Calculated properties

wurtzite AlN with Mg on 16.7% of the cation sites and Ta on 8.33% of the cation sites, (0001) film at -3% biaxial strain, one quasi-random Al36Mg8Ta4N48 cell | r2SCAN (remark: the same calculation in r2SCAN+rVV10 missed its lab check) | k_t² 3.7 %
wurtzite-type Al0.67Sc0.33N with lutetium substituted on 4.17% of the cation sites, relaxed lattice parameters and positions (zero stress), one Al30Sc16Lu2N48 SQS, no configurational averaging | LDA (remark: the same calculation in r2SCAN+rVV10 missed its lab check) | k_t² 29.3 %
(Mg, Si)-codoped w-AlN with Mg on 16.7% and Si on 16.7% of cation sites, (0001) film, -3% biaxial strain, one Al32Mg8Si8N48 SQS | PBEsol (remark: the same calculation in r2SCAN+rVV10 missed its lab check) | k_t² 2.8 %
wz-AlN with Zr and compensating vacancies on 6.25% and 2.08% of the cation lattice sites, respectively, (0001) film, +1% biaxial strain, one Al44Zr3N48 SQS | PBEsol (remark: the same calculation in r2SCAN+rVV10 missed its lab check) | k_t² 15.9 %
wurtzite-type GaN with indium substituted on 8.33% of the cation sites, (0001) film, -2% biaxial strain, one Ga44In4N48 SQS | PBEsol (remark: not checked against measurements) | k_t² 0.8 %
(Mg, Ti)-codoped w-AlN with Mg on 8.33% and Ti on 8.33% of cation sites, (0001) film, +1% biaxial strain, one Al40Mg4Ti4N48 SQS | LDA (remark: the same calculation in r2SCAN+rVV10 missed its lab check) | k_t² 15.9 %
wurtzite-type Al0.75Sc0.25N with lanthanum substituted on 16.7% of the cation sites, relaxed lattice parameters and positions (zero stress), one Al28Sc12La8N48 SQS, no configurational averaging | HSE06 (remark: the same calculation in r2SCAN+rVV10 missed its lab check) | k_t² 11.9 %
(Ca, Si)-codoped w-AlN with Ca on 16.7% and Si on 16.7% of cation sites, relaxed lattice parameters and positions (zero stress), one Al32Ca8Si8N48 SQS, no configurational averaging | r2SCAN+rVV10 (remark: this method missed its lab check; functionals disagree widely) | k_t² 3.7 %
wz-Zn0.67Mg0.33O with Y and compensating vacancies on 12.5% and 6.25% of the cation lattice sites, respectively, relaxed lattice parameters and positions (zero stress), one Zn23Mg16Y6O48 SQS, no configurational averaging | r2SCAN+rVV10 (remark: not checked against measurements) | k_t² 14.6 %
(Mg, Zr)-codoped w-AlN with Mg on 8.33% and Zr on 8.33% of cation sites, (0001) film, +2% biaxial strain, one Al40Mg4Zr4N48 SQS | LDA (remark: the same calculation in r2SCAN+rVV10 missed its lab check) | k_t² 22.2 %
wurtzite AlN with Zn on 25% of the cation sites and Si on 25% of the cation sites, stress-free, one quasi-random Al24Zn12Si12N48 cell | LDA (remark: the same calculation in r2SCAN+rVV10 missed its lab check) | k_t² 3.9 %
(Zn, V)-codoped w-AlN with Zn on 4.17% and V on 2.08% of cation sites, relaxed lattice parameters and positions (zero stress), one Al45Zn2VN48 SQS, no configurational averaging | r2SCAN (remark: the same calculation in r2SCAN+rVV10 missed its lab check) | k_t² 6.1 %